Simulation summary

DFT (r2SCAN) run on a-InGaZnO (In:Ga:Zn = 3:2:1), O atom (bonded to 3 In and 1 Zn at 1.96 to 2.25 Å), melt-quench model no. 6, without defects (remark: such values missed their lab check; a learned potential made the glass) finished: quadrupole coupling C_Q of ¹⁷O = 2.71 MHz, field-gradient asymmetry η = 0.65
DFT (r2SCAN) run on amorphous In-Ga mixed oxide with a molar In-to-Ga ratio of 1:2, O atom (bonded to 2 In and 2 Ga; to 2 In and 1 Ga without the defect; 3.67 Å from the defect) at interstitial H (charge -1; as a hydroxyl; nearest metals Ga at 2.5 Å, In at 2.7 Å, Ga at 2.8 Å, Ga at 3.0 Å and In at 3.1 Å) (remark: such values missed their lab check; a learned potential made the glass; metals trap two of the electrons, and in HSE06 such forms are almost never as stable as charge +1) finished: quadrupole coupling C_Q of ¹⁷O = -3.46 MHz, field-gradient asymmetry η = 0.55
DFT (r2SCAN) run on amorphous In-Ga mixed oxide with a molar In-to-Ga ratio of 1:5, O atom (neighbours Ga at 1.85 Å (which has 4 O), Ga at 1.91 Å (5 O), Ga at 2.10 Å (5 O); 2.45 Å from the defect) at interstitial H (charge -1; as H on metal; nearest metals Ga at 1.5 Å, Ga at 2.6 Å, Ga at 2.7 Å, In at 2.8 Å and Ga at 3.1 Å) (remark: such values missed their lab check; a learned potential made the glass; usually not the lowest form at this charge; includes a lasting rearrangement of the glass) finished: quadrupole coupling C_Q of ¹⁷O = 5.82 MHz, field-gradient asymmetry η = 0.64
DFT (r2SCAN) run on amorphous In-Ga-Zn oxide (In:Ga:Zn = 2:1:3), O atom (bonded to 3 In; 2.97 Å from the defect) at an O vacancy (charge +2; the missing O was bonded to 3 In and 1 Zn; nearest metals In at 2.1 Å, In at 2.4 Å, In at 2.7 Å, Zn at 2.8 Å and Zn at 3.4 Å) (remark: such values missed their lab check; a learned potential made the glass; includes a lasting rearrangement of the glass) finished: quadrupole coupling C_Q of ¹⁷O = 4.71 MHz, field-gradient asymmetry η = 0.05
DFT (r2SCAN) run on a-InGaZnO (In:Ga:Zn = 1:4:1), O atom (bonded to 3 Ga at 1.88 to 1.95 Å), melt-quench model no. 3, without defects (remark: such values missed their lab check; a learned potential made the glass) finished: quadrupole coupling C_Q of ¹⁷O = 4.50 MHz, field-gradient asymmetry η = 0.74
DFT (r2SCAN) run on a-InGaZnO (In:Ga:Zn = 1:1:2), O atom (bonded to 2 In and 2 Zn; 3.05 Å from the defect) at an O vacancy holding one H (charge -1; as H on metal; the missing O was bonded to 1 In, 1 Ga and 2 Zn; nearest metals In at 1.7 Å, Zn at 2.1 Å, Zn at 2.2 Å, Ga at 2.6 Å and Ga at 3.5 Å) (remark: such values missed their lab check; a learned potential made the glass; metals trap two of the electrons, and in HSE06 such forms are almost never as stable as charge +1) finished: quadrupole coupling C_Q of ¹⁷O = 1.67 MHz, field-gradient asymmetry η = 0.89
DFT (r2SCAN) run on a-InGaZnO (In:Ga:Zn = 3:1:1), O atom (bonded to 2 In, 1 Ga and 1 Zn; 3.55 Å from the defect) at interstitial H (charge -1; as a hydroxyl; nearest metals In at 2.6 Å, Zn at 2.8 Å, In at 2.8 Å, In at 2.9 Å and In at 3.0 Å) (remark: such values missed their lab check; a learned potential made the glass; it may ionize in a larger cell; metals trap two of the electrons, and in HSE06 such forms are almost never as stable as charge +1; includes a lasting rearrangement of the glass) finished: quadrupole coupling C_Q of ¹⁷O = -2.26 MHz, field-gradient asymmetry η = 0.45
DFT (r2SCAN) run on a-InGaZnO (In:Ga:Zn = 4:1:1), O atom (bonded to 4 In at 2.14 to 2.25 Å), melt-quench model no. 6, without defects (remark: such values missed their lab check; a learned potential made the glass) finished: quadrupole coupling C_Q of ¹⁷O = 1.75 MHz, field-gradient asymmetry η = 0.74
DFT (r2SCAN) run on amorphous In-Ga oxide (In:Ga = 3:1), O atom (bonded to 3 In; to 4 In without the defect; 2.75 Å from the defect) at an O vacancy (charge +2; the missing O was bonded to 4 In; nearest metals In at 2.2 Å, In at 2.4 Å, In at 2.7 Å, In at 2.7 Å and In at 3.3 Å) (remark: such values missed their lab check; a learned potential made the glass; includes a lasting rearrangement of the glass) finished: quadrupole coupling C_Q of ¹⁷O = 4.02 MHz, field-gradient asymmetry η = 0.42
DFT (r2SCAN) run on amorphous Ga-Zn oxide (Ga:Zn = 5:1), O atom (bonded to 3 Ga and 1 Zn; to 3 Ga without the defect; 2.77 Å from the defect) at an O vacancy with one H 2.9 Å away (charge -1; as H on metal; the missing O was bonded to 3 Ga; the metals nearest to the vacant site are Ga at 1.5 Å, Ga at 1.6 Å, Ga at 2.1 Å, Ga at 3.1 Å and Ga at 3.5 Å) (remark: such values missed their lab check; a learned potential made the glass; metals trap two of the electrons) finished: quadrupole coupling C_Q of ¹⁷O = 4.56 MHz, field-gradient asymmetry η = 0.37
HSE06 on r2SCAN geometries run on amorphous In-Zn oxide (In:Zn = 1:2), O atom (bonded to 2 In and 2 Zn; 3.46 Å from the defect) at an O vacancy (charge 0; the missing O was bonded to 2 In and 2 Zn; nearest metals In at 1.7 Å, Zn at 2.1 Å, Zn at 2.4 Å, In at 2.6 Å and Zn at 3.2 Å) (remark: such values missed their lab check; a learned potential made the glass; it may ionize in a larger cell) finished: quadrupole coupling C_Q of ¹⁷O = 1.66 MHz
DFT (r2SCAN) run on a-InGaZnO (In:Ga:Zn = 1:3:2), O atom (bonded to 1 In and 2 Zn; 2.88 Å from the defect) at interstitial H (charge +1; as a hydroxyl; nearest metals Ga at 2.4 Å, Zn at 2.6 Å, Ga at 2.7 Å, Ga at 2.9 Å and Zn at 3.0 Å) (remark: such values missed their lab check; a learned potential made the glass) finished: quadrupole coupling C_Q of ¹⁷O = 4.11 MHz, field-gradient asymmetry η = 0.58
DFT (r2SCAN) run on amorphous Ga-Zn mixed oxide with a molar Ga-to-Zn ratio of 2:1, O atom (bonded to 2 Ga and 1 Zn; 3.91 Å from the defect) at an O vacancy (charge +2; the missing O was bonded to 2 Ga and 1 Zn; nearest metals Ga at 1.9 Å, Ga at 2.0 Å, Zn at 2.0 Å, Zn at 3.2 Å and Ga at 3.3 Å) (remark: such values missed their lab check; a learned potential made the glass; includes a lasting rearrangement of the glass) finished: quadrupole coupling C_Q of ¹⁷O = 5.77 MHz, field-gradient asymmetry η = 0.58
DFT (r2SCAN) run on amorphous InGaZnO4 (cooled at 270 K/ps), O atom (bonded to 1 Ga and 2 Zn; 3.00 Å from the defect) at an O vacancy with one H 2.1 Å away (charge -1; as H on metal; the missing O was bonded to 1 Ga and 3 Zn; the metals nearest to the vacant site are Ga at 1.7 Å, Zn at 1.8 Å, Zn at 2.0 Å, Zn at 2.6 Å and Zn at 2.7 Å) (remark: such values missed their lab check; a learned potential made the glass; it may ionize in a larger cell; metals trap two of the electrons, and in HSE06 such forms are almost never as stable as charge +1; includes a lasting rearrangement of the glass) finished: quadrupole coupling C_Q of ¹⁷O = -4.40 MHz, field-gradient asymmetry η = 0.70
DFT (r2SCAN) run on amorphous In-Zn mixed oxide with a molar In-to-Zn ratio of 1:1, O atom (bonded to 4 Zn; 3.41 Å from the defect) at interstitial H (charge +1; as a hydroxyl; nearest metals Zn at 2.3 Å, Zn at 2.3 Å, Zn at 2.6 Å, Zn at 2.9 Å and In at 3.0 Å) (remark: such values missed their lab check; a learned potential made the glass) finished: quadrupole coupling C_Q of ¹⁷O = 1.92 MHz, field-gradient asymmetry η = 0.80
HSE06 on r2SCAN geometries run on a-InGaZnO (In:Ga:Zn = 2:3:1), O atom (bonded to 2 Ga and 1 Zn; 3.69 Å from the defect) at an O vacancy (charge +2; the missing O was bonded to 2 Ga and 1 Zn; nearest metals Ga at 2.0 Å, Zn at 2.1 Å, Zn at 2.7 Å, Ga at 3.2 Å and Ga at 3.2 Å) (remark: such values missed their lab check; a learned potential made the glass; includes a lasting rearrangement of the glass) finished: quadrupole coupling C_Q of ¹⁷O = 3.92 MHz
DFT (r2SCAN) run on amorphous In-Zn oxide (In:Zn = 2:1), O atom (bonded to 4 In at 2.12 to 2.38 Å), defect-free, quenched sample 4 (remark: such values missed their lab check; a learned potential made the glass) finished: quadrupole coupling C_Q of ¹⁷O = -1.83 MHz, field-gradient asymmetry η = 0.88
HSE06 on r2SCAN geometries run on a-InGaZnO (In:Ga:Zn = 2:1:2), O atom (bonded to 2 In and 1 Zn; 1.98 Å from the defect) at interstitial H (charge +1; as a hydroxyl; nearest metals Zn at 2.4 Å, Zn at 2.5 Å, Zn at 2.5 Å, In at 2.6 Å and In at 3.0 Å) (remark: such values missed their lab check; a learned potential made the glass; includes a lasting rearrangement of the glass) finished: quadrupole coupling C_Q of ¹⁷O = 5.24 MHz
HSE06 on r2SCAN geometries run on a-InGaZnO (In:Ga:Zn = 2:1:1), O atom (bonded to 1 In, 1 Ga and 1 Zn; 3.76 Å from the defect) at an O vacancy (charge +2; the missing O was bonded to 2 In, 1 Ga and 1 Zn; nearest metals In at 2.1 Å, Ga at 2.4 Å, In at 2.7 Å, Zn at 2.7 Å and In at 3.5 Å) (remark: such values missed their lab check; a learned potential made the glass) finished: quadrupole coupling C_Q of ¹⁷O = 5.10 MHz
HSE06 on r2SCAN geometries run on amorphous In-Ga-Zn oxide (In:Ga:Zn = 10:1:1), O atom (bonded to 2 In and 1 Zn; to 3 In and 1 Zn without the defect; 3.90 Å from the defect) at an O vacancy holding one H (charge +1; as H on metal; the missing O was bonded to 3 In and 1 Zn; nearest metals In at 2.2 Å, In at 2.3 Å, Zn at 2.7 Å, In at 2.7 Å and Zn at 3.6 Å) (remark: such values missed their lab check; a learned potential made the glass) finished: quadrupole coupling C_Q of ¹⁷O = 4.05 MHz
DFT (r2SCAN) run on amorphous Ga-Zn mixed oxide with a molar Ga-to-Zn ratio of 1:1, O atom (bonded to 2 Ga and 2 Zn; 3.29 Å from the defect) at an O vacancy (charge 0; the missing O was bonded to 2 Ga and 1 Zn; nearest metals Ga at 1.4 Å, Zn at 1.8 Å, Ga at 2.0 Å, Zn at 3.1 Å and Zn at 3.2 Å) (remark: such values missed their lab check; a learned potential made the glass) finished: quadrupole coupling C_Q of ¹⁷O = 2.54 MHz, field-gradient asymmetry η = 0.63
LAK on r2SCAN geometries run on amorphous In-Ga-Zn oxide (In:Ga:Zn = 1:3:6), O atom (bonded to 1 In and 3 Zn; 3.65 Å from the defect) at an O vacancy with one H 2.3 Å away (charge -1; as H on metal; the missing O was bonded to 1 Ga and 3 Zn; the metals nearest to the vacant site are Ga at 1.5 Å, Zn at 1.7 Å, Zn at 1.7 Å, Zn at 2.6 Å and In at 3.4 Å) (remark: such values missed their lab check; a learned potential made the glass; metals trap two of the electrons, and in HSE06 such forms are almost never as stable as charge +1) finished: quadrupole coupling C_Q of ¹⁷O = -2.21 MHz
DFT (r2SCAN) run on a-InGaZnO (In:Ga:Zn = 5:1:3), O atom (bonded to 1 In and 2 Ga; 3.36 Å from the defect) at interstitial H (charge -1; as a hydroxyl; nearest metals Zn at 2.4 Å, Zn at 2.5 Å, In at 2.7 Å, In at 3.0 Å and Zn at 3.1 Å) (remark: such values missed their lab check; a learned potential made the glass; it may ionize in a larger cell; metals trap two of the electrons, and in HSE06 such forms are almost never as stable as charge +1) finished: quadrupole coupling C_Q of ¹⁷O = 4.45 MHz, field-gradient asymmetry η = 0.89
DFT (r2SCAN) run on am-Ga2O3, O atom (bonded to 3 Ga; 2.85 Å from the defect) at interstitial H (charge -1; as a hydroxyl; nearest metals Ga at 2.4 Å, Ga at 2.6 Å, Ga at 2.6 Å, Ga at 2.7 Å and Ga at 2.8 Å) (remark: such values missed their lab check; a learned potential made the glass; metals trap two of the electrons; includes a lasting rearrangement of the glass) finished: quadrupole coupling C_Q of ¹⁷O = 5.05 MHz, field-gradient asymmetry η = 0.70
DFT (r2SCAN) run on amorphous In-Zn oxide (In:Zn = 5:1), O atom (bonded to 3 In and 1 Zn; 3.42 Å from the defect) at interstitial H (charge +1; as a hydroxyl; nearest metals Zn at 2.4 Å, In at 2.6 Å, In at 2.7 Å, In at 2.8 Å and Zn at 2.8 Å) (remark: such values missed their lab check; a learned potential made the glass) finished: quadrupole coupling C_Q of ¹⁷O = -0.84 MHz, field-gradient asymmetry η = 0.60
LAK on r2SCAN geometries run on amorphous Ga-Zn mixed oxide with a molar Ga-to-Zn ratio of 1:2, O atom (bonded to 1 Ga and 2 Zn; 2.54 Å from the defect) at an O vacancy (charge +2; the missing O was bonded to 1 Ga and 3 Zn; nearest metals Ga at 1.8 Å, Zn at 2.2 Å, Zn at 2.3 Å, Zn at 2.3 Å and Zn at 3.1 Å) (remark: such values missed their lab check; a learned potential made the glass) finished: quadrupole coupling C_Q of ¹⁷O = 4.30 MHz
DFT (r2SCAN) run on amorphous In-Ga oxide (In:Ga = 2:1), O atom (bonded to 3 In and 1 Ga; to 2 In and 1 Ga without the defect; 2.42 Å from the defect) at interstitial H (charge -1; as H on metal; nearest metals In at 1.9 Å, In at 1.9 Å, Ga at 2.3 Å, In at 3.2 Å and Ga at 3.3 Å) (remark: such values missed their lab check; a learned potential made the glass; usually not the lowest form at this charge) finished: quadrupole coupling C_Q of ¹⁷O = -2.60 MHz, field-gradient asymmetry η = 0.42
DFT (r2SCAN) run on amorphous In-Ga-Zn oxide (In:Ga:Zn = 5:1:6), O atom (neighbours In at 2.03 Å (which has 5 O), In at 2.06 Å (5 O), In at 2.10 Å (5 O); 2.82 Å from the defect) at an O vacancy holding one H (charge +1; as H on metal; the missing O was bonded to 3 In; nearest metals In at 2.1 Å, In at 2.3 Å, In at 2.5 Å, Zn at 3.4 Å and In at 3.5 Å) (remark: such values missed their lab check; a learned potential made the glass) finished: quadrupole coupling C_Q of ¹⁷O = 5.91 MHz, field-gradient asymmetry η = 0.34